Crystal  Space group  Theory  Result
ScY2LaO  P4/mmm, tetragonal  r2SCAN  ħω_p (intraband, unscreened) 2.50 eV; energy of the lowest plasmon mode 8.18 eV; plasmonic FOM (−Re ε/Im ε) at 633 nm 0.33; opaque-surface solar absorptance α_sol 41 %; daylight transmittance of a 10 nm film 30 %; mean interband ε″ (800–2500 nm) 34
ZnRu5Hf2B2  P4/mbm, tetragonal  r2SCAN  nearest-neighbour Ru–B distance 2.19 Å; nearest-neighbour Ru–Zn distance 2.60 Å; nearest-neighbour Hf–B distance 2.61 Å